Calculated properties

We ran r²SCAN on EuCo2Si2 (I4/mmm) and found that its imaginary dielectric function ε$_2$ (interband only) at 0.5 eV is 41, its imaginary dielectric function ε$_2$ (interband only) at 0.75 eV is 40, its imaginary dielectric function ε$_2$ (interband only) at 1 eV is 30, its imaginary dielectric function ε$_2$ (interband only) at 1.25 eV is 24, its imaginary dielectric function ε$_2$ (interband only) at 1.5 eV is 17 and its imaginary dielectric function ε$_2$ (interband only) at 2 eV is 13.